Calculated properties

Within DFT (PBEsol), Ga3V3N8 [P-6] (+3% uniaxial strain along [0001], other dimensions held) is found to have an E(ε) − E(0) of 10.03 meV/atom and a stress along the uniaxial loading direction (positive for tension) of 8.432 GPa.
hexagonal intermetallic AlV [P-6m2, No. 187] (+1.5% biaxial strain in the (0001) plane, other dimensions held) was studied in MACE-MPA-0 (machine-learned potential), where its E(ε) − E(0) equals 6.046 meV/atom and its mean biaxial stress (tension positive) equals 4.318 GPa.
InGaO3 [R32] (-1.2% biaxial strain in the (0001) plane) was studied in DFT (PBE), where its E(ε) − E(0) equals 3.959 meV/atom and its mean biaxial stress (tension positive) equals -4.335 GPa.
tetragonal intermetallic MnCoPd3Ni3 [P4mm, No. 99] (-2% uniaxial strain along [001]) was studied in PET-OMat-S (machine-learned potential), where its E(ε) − E(0) equals 1.739 meV/atom and its stress along the uniaxial loading direction (positive for tension) equals -2.053 GPa.
Within PET-OMAD-S (machine-learned potential), rhombohedral Co3NiGe4 (cobalt nickel germanide) [R3, No. 146] (+0.8% biaxial strain in the (0001) plane) is found to have an E(ε) − E(0) of 1.400 meV/atom and a mean biaxial stress (tension positive) of 2.300 GPa.
Within GFN1-xTB (tight binding), anatase (TiO2) (-1% biaxial strain in the (110) plane) is found to have an E(ε) − E(0) of 1.412 meV/atom and a mean biaxial stress (tension positive) of -2.247 GPa.
Within DFT (PBEsol), rhombohedral Mg5Zn2O7 (magnesium zinc oxide) [R-3m, No. 166] (+1.5% uniaxial strain along [11-20]) is found to have an E(ε) − E(0) of 1.637 meV/atom and a stress along the uniaxial loading direction (positive for tension) of 3.879 GPa.
orthorhombic InGa3Sb4 (indium gallium antimonide) [Pmm2, No. 25] (+5.4% shear strain between [001] and [100]) was studied in DFT (PBE), where its E(ε) − E(0) equals 9.087 meV/atom and its shear stress equals 1.748 GPa.
Within PET-OMAD-S (machine-learned potential), orthorhombic GeSi2O6 [C222, No. 21] (-2.25% uniaxial strain along [001]) is found to have an E(ε) − E(0) of 1.705 meV/atom and a stress along the uniaxial loading direction (positive for tension) of -1.593 GPa.
YScInN3 [C2/m] (+2.25% shear strain between [010] and [001]) was studied in DFT (PBEsol), where its E(ε) − E(0) equals 2.541 meV/atom and its shear stress equals 2.847 GPa.
SnSi2CGe2 [P3m1] (-2% biaxial strain in the (0001) plane) was studied in r²SCAN+SOC, where its E(ε) − E(0) equals 11.61 meV/atom and its mean biaxial stress (tension positive) equals -4.952 GPa.
Within PET-MAD-S 1.6 (machine-learned potential), Ti8CN3 [C222] (+1% biaxial strain in the (001) plane) is found to have an E(ε) − E(0) of 2.399 meV/atom and a mean biaxial stress (tension positive) of 3.033 GPa.
Within CHGNet 0.3.0 (machine-learned potential), Ge3Si3N8 [Pm] (+3% uniaxial strain along [100], other dimensions held) is found to have an E(ε) − E(0) of 7.861 meV/atom and a stress along the uniaxial loading direction (positive for tension) of 7.130 GPa.
Within PET-OMAD-S (machine-learned potential), orthorhombic TiVGe4 (titanium vanadium germanide) [F222, No. 22] (-1.6% biaxial strain in the (001) plane) is found to have an E(ε) − E(0) of 5.880 meV/atom and a mean biaxial stress (tension positive) of -4.114 GPa.
Within PET-OMat-S (machine-learned potential), orthorhombic intermetallic Ni5AuZn6 [Pmmm, No. 47] (-0.5% uniaxial strain along [100]) is found to have an E(ε) − E(0) of 0.059 meV/atom and a stress along the uniaxial loading direction (positive for tension) of -0.297 GPa.
PtNi3Al4 [R3] (-0.5% uniaxial strain along [0001]) was studied in PET-OMAD-S (machine-learned potential), where its E(ε) − E(0) equals 0.189 meV/atom and its stress along the uniaxial loading direction (positive for tension) equals -0.933 GPa.